First-principles data

When the metal atom (of those within 4 Å) whose 1s level changes most at an O vacancy (charge +2) in amorphous In2O3 is calculated with LAK on r2SCAN geometries (remark: such values missed their lab check, which had only other elements; a learned potential made the glass; some sites aren't minima in HSE06; some sites include a lasting rearrangement of the glass), the mean absolute nuclear quadrupole coupling constant C_Q of indium-115 across 16 sites where that atom is indium is 261 MHz, the min. absolute ¹¹⁵In QCC (C_Q, 16 In sites) is 165 MHz, the max abs(C_Q) for ¹¹⁵In over 16 sites where that atom is In is 376 MHz, the standard deviation (1σ) of the magnitude of the ¹¹⁵In quadrupolar coupling constant C_Q over 16 In sites is 68 MHz, the average magnitude of C_Q = e²qQ/h for ¹¹⁵In over the 3 sites with In–O coordination number 4 is 273 MHz and the average magnitude of C_Q = e²qQ/h for ¹¹⁵In over the 13 sites with In–O coordination number 5 is 259 MHz.

When the nearest metal to an H on metal at an O vacancy holding one H (charge +1) in low-density a-InGaZnO<sub>4</sub> model with ρ = 4.75 g·cm⁻³ is calculated with r²SCAN (remark: such values missed their lab check, which had only other elements; a learned potential made the glass; some sites include a lasting rearrangement of the glass), the mean absolute nuclear quadrupole coupling constant C_Q of indium-115 across 7 sites where that atom is indium is 266 MHz, the min. absolute ¹¹⁵In QCC (C_Q, 7 In sites) is 187 MHz, the max abs(C_Q) for ¹¹⁵In over 7 sites where that atom is In is 405 MHz and the standard deviation (1σ) of the magnitude of the ¹¹⁵In quadrupolar coupling constant C_Q over 7 In sites is 73 MHz.

We ran HSE06 on r2SCAN geometries on a metal with a share of the trapped electrons at an O vacancy holding one H (charge -1; with two electrons trapped on metals) in amorphous indium gallium zinc oxide with an atomic ratio of In:Ga:Zn = 3:1:2 (remark: such values missed their lab check, which had only other elements; a learned potential made the glass; most sites may ionize in a larger cell; some sites include a lasting rearrangement of the glass; most sites are probably less stable than at charge +1) and found that its average magnitude of C_Q = e²qQ/h for ¹¹⁵In over the 4 sites with In–O coordination number 5 is 240 MHz.

We ran LAK on r2SCAN geometries on a metal with a share of the trapped electrons at an O vacancy (charge 0) in amorphous indium gallium zinc oxide with an atomic ratio of In:Ga:Zn = 1:1:4 (remark: such values missed their lab check, which had only other elements; a learned potential made the glass; some sites may ionize in a larger cell) and found that its mean absolute nuclear quadrupole coupling constant C_Q of indium-115 across 6 sites where that atom is indium is 228 MHz, its min. absolute ¹¹⁵In QCC (C_Q, 6 In sites) is 111 MHz, its max abs(C_Q) for ¹¹⁵In over 6 sites where that atom is In is 378 MHz and its standard deviation (1σ) of the magnitude of the ¹¹⁵In quadrupolar coupling constant C_Q over 6 In sites is 98 MHz.